Simulation summary

DFT (PBEsol) gives orthorhombic CrMoB<sub>2</sub> (Amm2, no. 38) a ΔE<sub>f</sub> of -0.53 eV per atom.